- Zr₂N₂O (C2/m): PBEsol shortest distance from Zr to another atom 2.063 Å
- HfZrO₄ (P2₁/c): r2SCAN shortest distance from Zr to another atom 2.099 Å